Calculated properties

B2 nickel monoaluminide; PBE0; lattice constant a 2.866 Å; vs observed: a = 2.89 Å (CsCl type, phase in Cr-NiAl eutectic)